Simulation summary

Q: What does EV93 give for K2PdS2 in Pbam?
A: The CBM effective mass is 0.91 m₀.

Task: estimate the HISS result for antimony-site bismuth (site 3 of 3) in ordered AlP0.25As0.375Sb0.375 in Cm (1 out of 6).
Answer: calculated largest energy gap near the Fermi level 1.556 eV and calculated energy separation between the highest filled and lowest empty states 1.556 eV

Q: What does DFT-LDA give for MgCd2STe2 (11-20) in P3m1 (6.6 Å thick film) (remark: doubtful: it includes the strain energy of another functional's geometry)?
A: The surface energy per unit area is 0.43 J/m^2.

Task: estimate the optB88-vdW result for Hf3Co2Au3 in P-62m.
Answer: near-Fermi-level density of states (DOS, window half-width ≈ 0.4 eV) 0.643 states/eV per atom

Task: estimate the r2SCAN+D3(BJ) result for phosphorus-site boron (site 4 of 4) in monoclinic zinc diphosphide (1 out of 16).
Answer: substitution energy E_sub 2.50 eV

Q: What does r2SCAN meta-GGA give for Hf2Ga2Al (100) in Fdd2 (9.3 Å thick film)?
A: The work function is 4.05 eV.

Q: What does MACE-MPA-0 (machine-learned potential) give for Cu2P in Fm-3m?
A: The incompressibility is 111 GPa.

Q: What does DFT (PBEsol) give for Mg2HgZn2Se5 in I-4m2?
A: The CBM effective mass is 0.10 m₀.